Calculated properties

r2SCAN+rVV10 gives Al0.75Sc0.25N in the flat-layer P6_3/mmc-type hexagonal structure (planarity imposed), 16.7% of cation sites occupied by La (in-plane lattice fixed to that of wurtzite (0001) at -1% biaxial strain, one Al28Sc12La8N48 special quasirandom structure) (remark: not checked against measurements) an a-axis lattice constant of 3.330 angstrom and a c lattice parameter of 5.156 angstrom.
r2SCAN+rVV10 gives Sn-alloyed polar Pca2₁ Hf0.5Zr0.5O2 with Sn on 12.5% of cation sites (fully relaxed Hf14Zr14Sn4O64 supercell, one special quasi-random structure) (remark: not checked against measurements) an a-axis lattice constant of 5.263 angstrom, a b lattice parameter of 5.032 angstrom and a c lattice parameter of 5.068 angstrom.